Computed values

Formula & Symmetry & Case & measured & Theory & Remark & Result \\
\hline
Cd4SeTe3 & P3m1, no. 156 & - & - & RPBE & - & mean electron effective mass 0.05 electron masses \\
Cu5Pb2O6 & P-31m, no. 162 & constrained to the Ag5Pb2O6 lattice & - & LDA & doubtful & density of states within about 0.4 eV of the Fermi level 0.692 states/eV per atom \\
PbO (plumbous oxide) & P6_3mc, no. 186 & - & - & rev-vdW-DF2 & - & energy relative to the Cmce structure 148.5 meV/atom \\
NaCuO & F-43m, no. 216 & - & - & PBE & - & density 4.452 g/cm³; mean distance to the nearest neighbour 2.316 Å; lattice constant a 5.348 Å; mean distance from the Cu site to its 4 nearest neighbours 2.316 Å \\
HfZrS4 & - & sheet, +2.4% uniaxial strain along a shortest lattice vector & - & PBE & without LO-TO splitting & highest zone-center phonon frequency 318 cm⁻¹ \\
MgGdIr4 & F-43m, no. 216 & - & - & PET-OMat-S (machine-learned potential) & - & volume 17.5 Å³ per atom \\
Ba3ZrSn2O9 & P-3m1, no. 164 & - & - & MACE-MPA-0 (machine-learned potential) & without LO-TO splitting & highest zone-center phonon frequency 711 cm⁻¹ \\
trigonal elemental selenium & P3_221, no. 154 & - & - & revPBE+D3(BJ) & - & lowest optical phonon at the zone centre (negative if imaginary) 134.8 cm⁻¹ \\
Pb2CGe & R3m, no. 160 & strained +5.4% in shear between [0001] and [1-100] & - & PET-OMAD-S (machine-learned potential) & - & energy relative to the unstrained cell 4.462 meV/atom; shear stress 0.971 GPa \\
SnGe4C & P2_1, no. 4 & - & - & r2SCAN & - & density 5.828 g/cm³; mean distance to the nearest neighbour 2.190 Å; lattice constant a 6.635 Å; lattice constant b 6.264 Å; lattice constant c 6.659 Å; β of the conventional cell 119.8 ° \\
Au3Sn & Fm-3m, no. 225 & constrained to the Au3Pb lattice & - & r2SCAN & - & density of states within about 0.2 eV of the Fermi level 0.195 states/eV per atom; mean Fermi velocity 12.02 10⁵ m/s \\
ScIn2AlO6 & R3, no. 146 & - & - & LDA & doubtful & hole mass (harmonic mean over directions) 2.198 m_e \\
HfWO4 & Pc, no. 7 & - & - & PBE & - & lattice constant a 5.062 Å; lattice constant b 5.069 Å; lattice constant c 5.332 Å; density 10.59 g/cm³; mean distance to the nearest neighbour 2.059 Å; β of the conventional cell 102.2 ° \\
PtReS4 & P2/m & - & - & PBE & - & density of states within about 0.2 eV of the Fermi level 0.546 states/eV per atom \\
PbCaFeNbO6 & F-43m, no. 216 & - & - & PBE & not the ground state & largest spin moment on one atom 3.777 μB \\
Ni8CO & P4/mmm, no. 123 & spin-restricted & - & rVV10 & - & theoretical band gap 0.00 eV \\
D03 Fe3Ni & - & pressure: 3 GPa & - & PBEsol & - & net magnetic moment 2.10 μB per atom \\
NiZnSb & F-43m, no. 216 & - & - & PBEsol & - & lowest optical phonon at the zone centre (negative if imaginary) 145.7 cm⁻¹ \\
S (elemental sulfur) & P3_121, no. 152 & - & S (amorphous, glassy): Poisson's ratio 0.379 (273 K); S (α, Fddd): Debye temperature 250 K & PET-MAD-S 1.6 (machine-learned potential) & doubtful: it relaxed to a cell whose proportions differ from the given one's by over 8% & elastic constant C44 4.04 GPa; Poisson's ratio (Hill average) 0.297; longitudinal speed of sound in a polycrystal 2.962 km/s; transverse speed of sound in a polycrystal 1.592 km/s; elastic Debye temperature 175.1 K \\
wurtzite AlN & P63mc & +0.5% biaxial strain in the (10-10) plane & - & PBEsol & - & hole mass (harmonic mean over directions) 0.646 m_e \\
PbMnCl2I2 & - & isolated sheet & - & HSE03 & - & electron affinity 3.15 eV \\
rock-salt TaC & Fm-3m & - & - & AM05 & - & density of states within about 0.2 eV of the Fermi level 0.308 states/eV per atom; mean Fermi velocity 9.785 10⁵ m/s \\
Mn3AlC & Pm-3m & at 5 GPa & Mn3AlC (cubic perovskite, Pm-3m) at ambient pressure: saturation moment per atom 0.75 μB & r2SCAN & - & net magnetic moment 1.78 μB per atom \\
SiGe & R3m & -0.5% biaxial strain in the (11-20) plane & - & PET-OMat-S (machine-learned potential) & - & volume 21.8 Å³ per atom \\
MgSnO2 & P2_1/m, no. 11 & strained +3.6% in shear between [001] and [010] & - & HSE06@PBE & - & theoretical smallest direct gap 3.131 eV \\
ScNb2VB4 & Pm, no. 6 & - & - & revPBE & - & density of states within about 0.4 eV of the Fermi level 0.454 states/eV per atom \\
Fe2CoNi2 & I4mm, no. 107 & -1.2% strain applied along the [001] axis & - & MACE-MPA-0 (machine-learned potential) & - & volume 11.3 Å³ per atom \\
TaW6Mo & P2/m, no. 10 & - & - & PBEsol & - & lattice constant a 2.742 Å; lattice constant b 4.477 Å; lattice constant c 10.38 Å; density 18.05 g/cm³; mean distance to the nearest neighbour 2.720 Å; β of the conventional cell 95.05 ° \\
InAlSb2 & R3m, no. 160 & strained +6.75% in shear between [11-20] and [0001] & - & PET-OMat-S (machine-learned potential) & without LO-TO splitting & highest zone-center phonon frequency 293 cm⁻¹ \\
Ge2Ga2S5 & P-3m1, no. 164 & - & - & optB88-vdW & - & theoretical band gap 0.00 eV \\
rocksalt vanadium(III) nitride & - & - & VN (B1, Fm-3m): bulk modulus 268 GPa (film on MgO substrate, may not reflect bulk value) & MACE-MPA-0 (machine-learned potential) & - & bulk modulus 290 GPa \\
Sn2GeSi & P3m1, no. 156 & - & - & PBE & - & lowest optical phonon at the zone centre (negative if imaginary) 39.28 cm⁻¹ \\